1. Li2Ba2PSb in P-6m2, (11-20) surface, 9.4 Å film: DFT-r2SCAN ionization energy 2.97 eV
2. IrGa4Al in I4/mcm: SCAN (remark: doubtful: it includes the strain energy of another functional's geometry) formation energy -0.39 eV per atom
3. Y2Ge3 in Immm: DFT-PBEsol (remark: without LO-TO splitting) highest zone-center phonon 240 cm⁻¹
4. TiNi2Cu in P4/mmm, neutral Ni antisite on the Cu site, relative to the pure elements, supercell of 32 atoms: TM (remark: doubtful: it includes the strain energy of another functional's geometry) formation energy -0.07 eV
5. Hf3TiS5Se3 in Cm, free-standing 2D crystal, 2 ML: mBEEF electron affinity 5.63 eV
6. NbV4Mn5 in P4/mmm, (101) slab, 5.6 Å thick film: SevenNet-l3i5 (machine-learned potential) surface energy 2.93 J/m²
7. La3LuTe2SeS in Pm: PET-OMAD-S (machine-learned potential) volume 27.8 Å³ per atom
8. Ba2H3I in P-3m1, (11-20) slab, 6.7 Å thick film: DFT (LDA) ionization energy 3.78 eV
9. Sr2Pt3Zn4In in C222, Al substituting for Zn (site 1 of 3), 1 in 12: DFT-HSE06 substitution energy -0.73 eV
10. Fr4AuCl3 in Cmmm, neutral native Au interstitial, relative to the pure elements, supercell of 32 atoms: DFT-PBEsol formation energy 1.52 eV
11. Ga6Al2P4Sb3As in Cm: DFT-HSE06 electron effective mass 0.20 electron masses
12. zincblende aluminum phosphide: DFT-HSE06 computed widest gap near the Fermi level 2.355 eV, computed gap between filled and empty levels 2.355 eV; vs experiment: band gap 2.49 eV (300 K, indirect)
13. Li6TaNbO8 in P-1: DFT-PBEsol formation energy -2.50 eV per atom
14. discandium carbide in P-3m1, Zr-for-Sc substitution, 1 out of 18: r2SCAN+SOC density of states within about 0.4 eV of the Fermi level 0.756 states/eV per atom
15. La2RuPd in Fm-3m: DFT-r2SCAN lattice constant a 7.210 Å
16. Rb3WO3F3 in R3, P-for-O substitution, 1 out of 9: DFT-PBEsol lattice constant a 6.559 Å, lattice constant c 16.15 Å, mean distance from the doped site to its nearest neighbour 2.349 Å, change in volume per atom 4.500 %
17. VWPd4 in P4/mmm, (101) surface, 10.6 Å film: DFT (LDA) density of states within about 0.2 eV of the Fermi level 0.977 states/eV per atom, spin polarisation near the Fermi level 0.70 %, largest spin moment on one atom 0.760 μB
18. Cs5HBr4 in I4/mmm, (110) slab, 10.7 Å thick film: mBEEF (remark: doubtful: it includes the strain energy of another functional's geometry) surface energy 0.10 J/m²
19. YGaCl4 in C2/m: rVV10 shear modulus (Hill average) 8.00 GPa, Young's modulus (Hill average) 20.82 GPa, Poisson's ratio (Hill average) 0.301
20. NbPt2, thin (110)-oriented layer, around 10 angstroms thick, outermost niobium swapped out for hafnium: DFT-PBEsol mean distance to the nearest neighbour 2.691 Å, height between the outermost atoms 7.178 Å, distance from a replaced site to the nearest atom of the rest of the film 2.742 Å
21. 6R-calcium disilicide, neutral H interstitial, 24-atom simulation cell, Si-rich chemical potentials: DFT-r2SCAN formation energy 0.33 eV
22. TiMoGe2Si2 in F222: DFT-r2SCAN elastic Debye temperature 555.1 K
23. TiS in P63/mmc, Au substituting for Ti, 1 in 18: DFT-r2SCAN lattice constant a 3.321 Å, lattice constant c 6.360 Å, mean distance from the doped site to its 6 nearest neighbours 2.603 Å, change in volume per atom 2.422 %
24. lanthanum zirconate in Fd-3m, H-for-O substitution (next to 4 La), 1 out of 28: DFT-PBEsol net spin moment of the cell 1 μB, largest spin moment on one atom 0.065 μB